Crystal & System & Theory & Density of states within about 0.2 eV of the Fermi level [states/eV per atom] & Mean Fermi velocity [10⁵ m/s] & Energy relative to the unstrained cell [meV/atom] & Mean in-plane stress, positive in tension [GPa] \\
\hline
B19 IrW & (010)-plane biaxial strain: -1.5% & r²SCAN & 0.573 & 6.115 & 16.58 & -12.34 \\